Computed values

According to r2SCAN on HSE06 geometries, a Tc atom occupying a Zr lattice site in m-zirconium(IV) oxide (charge -3, spin 1, about C1 symmetry, nucleus: Zr with 7 O at 2.13 to 2.30 Å and 1 Tc at 2.71 Å, 2.71 Å from the atom with the most spin) (remark: hardly checked against measurements for such a metal; this charge is never the stable one; the ground state is unsure; the isotropic part is numerically unsure by about 3 MHz; the isotropic part lacks core polarization; in a test radical the isotropic part was over 25% off the all-electron value) has an isotropic ⁹¹Zr HFCC of -0.42 MHz.

At the r2SCAN on HSE06 geometries level, the complex formed by a Si atom occupying a Hf lattice site and an O interstitial in ordered Hf0.5Zr0.5O2 [Pc, no. 7] (polar orthorhombic phase, Hf and Zr in alternate (001) planes, charge +1, spin 1/2, about C1 symmetry, nucleus: Zr with 7 O at 2.03 to 2.31 Å, 2.91 Å from the atom with the most spin) (remark: this charge is never the stable one; the isotropic part is numerically unsure by about 3 MHz; the isotropic part lacks core polarization; in a test radical the isotropic part was over 25% off the all-electron value) shows an isotropic ⁹¹Zr HFCC of -1.62 MHz.